- Cd2HgS2Te in #44: LDA V/N 26.7 Å^3/atom
- Pd2Cu2InSn in I4mm, +1.6% biaxial strain in the (110) plane: PBEsol average DOS within approximately ±0.2 eV of the Fermi level 0.373 states/eV per atom, strain energy E_s 5.570 meV per atom, mean in-plane stress σ_∥ (positive = tensile) 3.230 GPa